YB6 (Pm-3m) by vdW-DF3-opt2 → density of states within about 0.4 eV of the Fermi level 0.120 states/eV per atom
RuRhZnSn (F-43m), Al substitutional on Zn, 1 out of 8 by r2SCAN → density of states within about 0.4 eV of the Fermi level 0.286 states/eV per atom
Pt<sub>2</sub>Cu (P3m1), Ag substitutional on Pt (site 1 of 4), 1 out of 24 by r2SCAN → density of states within about 0.4 eV of the Fermi level 0.746 states/eV per atom
MgSc<sub>2</sub>Pd<sub>3</sub> (P4/mmm) by HSE06 → density of states within about 0.4 eV of the Fermi level 0.419 states/eV per atom
HfTiS<sub>2</sub>Se<sub>2</sub> (Pm) by optB88-vdW → density of states within about 0.4 eV of the Fermi level 0.191 states/eV per atom
Au<sub>6</sub>CuAgSn<sub>6</sub> (R3) by HSE06 → density of states within about 0.4 eV of the Fermi level 0.301 states/eV per atom, energy of mixing from Au3AgSn3 and Au3CuSn3 in the R-3 structure 1.902 meV/atom
PtNiSn<sub>2</sub> (P4mm) by vdW-DF2 → density of states within about 0.4 eV of the Fermi level 0.480 states/eV per atom
Nb<sub>2</sub>Co<sub>2</sub>Cu (P4/mbm) by vdW-DF2 → density of states within about 0.4 eV of the Fermi level 0.863 states/eV per atom
MoNi<sub>3</sub> (P6<sub>3</sub>/mmc) by HSE06 → density of states within about 0.4 eV of the Fermi level 0.701 states/eV per atom
LaScCu4 (No. 191), neutral interstitial H, 24-atom cell by BEEF-vdW → density of states within about 0.4 eV of the Fermi level 0.728 states/eV per atom
La<sub>2</sub>MnPd<sub>3</sub>Sb<sub>4</sub> (C222), Ge substitutional on Sb (site 2 of 3), 1 out of 12 by PBEsol (remark: not the ground state) → density of states within about 0.4 eV of the Fermi level 0.545 states/eV per atom, spin polarisation near the Fermi level -28.49 %, net spin moment of the cell 11.31 μB, largest spin moment on one atom 3.560 μB
Pt<sub>2</sub>Ge (P31m) by optB88-vdW → density of states within about 0.4 eV of the Fermi level 0.248 states/eV per atom